First-principles data

rev-vdW-DF2 run on CH₃NC on Ni(111) finished: net atoms-in-molecules (AIM) charge of the adsorbate = -0.26 e, ΔΦ_ads at an area of 0.85 nm² per adsorbate = -0.72 eV, largest harmonic frequency of the adsorbed species = 3001 cm⁻¹
rev-vdW-DF2 run on H loss from cyclo[C(CH₃)CH₂CH₂CH₂CH₂]* to the surface, giving cyclo[C(CH₃)CH₂CH₂CH₂CH]* + H*, on Rh(211) (remark: not checked against measurements) finished: reaction energy relative to isolated adsorbed species, without coadsorbate interactions = -0.68 eV
PBEsol on rescaled r2SCAN geometries (VASP) run on ruthenium (Ru) (Fm3̄m, No. 225), Hf substituting for Ru at an intrinsic stacking fault (ISF) on (111), with respect to the same site in the bulk (remark: not checked against measurements) finished: E_seg (hexagonal stacking, 1.1 Å from the fault midplane) = 0.450 eV, E_seg (cubic stacking, 3.2 Å from the fault midplane) = 0.078 eV, E_seg (cubic stacking, 5.4 Å from the fault midplane) = -0.089 eV
DFT-HSE06 run on monoclinic zirconia, point defect Se_O, Wyckoff position 4e, coordinated by 3 Zr and 1 O at an average distance of 2.21 Å finished: nearest-neighbour Se–Zr distance, charge state 0 = 2.48 Å, selenium displacement from the lattice site in the 0 charge state = 0.89 Å